[rigid-ion Morse (force field)] BaSrZrTiO6 (space group Pm) (remark: doubtful: the cell and its end members may not have kept one structure): energy of mixing ΔE_mix (reference states: BaSrTi2O6 and BaSrZr2O6, both in space group Amm2) = 1.017 meV atom⁻¹